DFT results

harmonic transition-state theory on optB88-vdW//rev-vdW-DF2 gives cyclo[CCHCHCHCHCH]* + * → cyclo[CCCHCHCHCH]* + H* over Ru(0001) (remark: the same calculation in rev-vdW-DF2 missed its lab check on barriers) a log10 of the forward rate coefficient in s⁻¹ at 200 °C of 4.4, a log10 of the forward rate coefficient in s⁻¹ at 300 °C of 6.1, a log10 of the forward rate coefficient in s⁻¹ at 400 °C of 7.3 and a log₁₀(k_−1/s⁻¹), reverse step, per site with θ = 1 for each reacting adsorbate, T = 300 °C of 7.1.

harmonic transition-state theory on optB88-vdW//rev-vdW-DF2 gives the reaction CH2CH(O)CHCH* + O* → CH2CH(O)CHC* + OH* on the Ir(111) surface (remark: the same calculation in rev-vdW-DF2 missed its lab check on barriers) a 200 °C forward rate constant per site at unit coverages, log10(k/s⁻¹) of 1.3, a 300 °C forward rate constant per site at unit coverages, log10(k/s⁻¹) of 3.4, a 400 °C forward rate constant per site at unit coverages, log10(k/s⁻¹) of 4.8 and a log₁₀(k_−1/s⁻¹), reverse step, per site with θ = 1 for each reacting adsorbate, T = 300 °C of 2.4.